Computed values

According to r2SCAN, Cd₂NiOsO₆ (P2₁/c) has a ΔE_f of -1.18 eV per atom.
According to r2SCAN+rVV10, Ti(TeO3)2 (P21) has a ΔE_f of -1.86 eV per atom.